First-principles data

Formula, Space group, Case, Method, Calculated E_g [eV]
tetragonal MgZrF6, "P4/mmm, No. 123", biaxially strained by +0.8% in the (001) plane, PBE0, 2.59
orthorhombic SbInO3, "Pnma, No. 62", applied [010]–[001] shear of +2.4%, hybrid DFT (HSE06), 2.86